Formula	Symmetry	System	Theory	Remark	Result
TiLaNO2	P1	arsenic at the oxygen position (site 6 of 8), 6.25% As doping	HSE06 hybrid DFT	doubtful	calculated widest DOS gap near the Fermi level EF 1.108 eV
ZrWMo2S8	P-6m2	Fe substituting for Mo, 1 in 6	HSE06 hybrid DFT	-	density of states N(E) averaged over approximately EF ± 0.4 eV 0.131 states/eV per atom; spin polarization P close to the Fermi level 17.52 %; total spin moment per cell 1.987 Bohr magnetons; maximum atom-resolved spin moment 2.398 Bohr magnetons
SrAsH	P2_1/m	-	DFT (PBEsol)	-	compression modulus 37 GPa
ordered Ba0.5Sr0.5Ge	Pmc2_1	(010) slab, d_slab = 18.8 Å	r2SCAN meta-GGA	-	density of states N(E) averaged over approximately EF ± 0.2 eV 0.538 states/eV per atom
Hg2Cd3SeTe4	R3m	(11-20) slab, d_slab = 4.5 Å	r2SCAN meta-GGA	-	VBM depth below vacuum 5.50 eV
Al3Co2Nb	P4/mmm	-	SevenNet-l3i5 (machine-learned potential)	-	shear modulus (VRH average) 56.92 GPa; E_Hill 153.1 GPa; stiffness matrix element C11 211.8 GPa; stiffness matrix element C12 161.1 GPa; stiffness matrix element C13 142.5 GPa; stiffness matrix element C33 179.3 GPa
Al8CuPtRh2	C222	neutral antisite copper on the platinum sublattice, simulation box of 48 atoms	TM	-	density of states N(E) averaged over approximately EF ± 0.4 eV 0.412 states/eV per atom
Sn2CaS5	P-1	(010) slab, d_slab = 12.8 Å	HISS	-	VBM depth below vacuum 7.12 eV
Ni2P2O7	C2/m	(110) slab, d_slab = 5.0 Å	r2SCAN+rVV10	not the ground state	VBM depth below vacuum 7.10 eV
LiH3NI	P2_1	-	HSE06+D3	-	cell parameter a 4.498 Å; b lattice parameter 5.966 Å; unit-cell edge length c 7.434 Å
PdCs2H2	Pnnm	(001) slab, d_slab = 10.8 Å	HSE06 hybrid DFT	-	distance between the top and bottom atomic planes of the slab 8.320 Å; minimum interatomic distance 1.684 Å
MgLaAu2Zn2	P-3m1	(11-20) surface, 4.5 Å film	PET-MAD-S 1.6 (machine-learned potential)	-	specific surface energy 1.05 J/m^2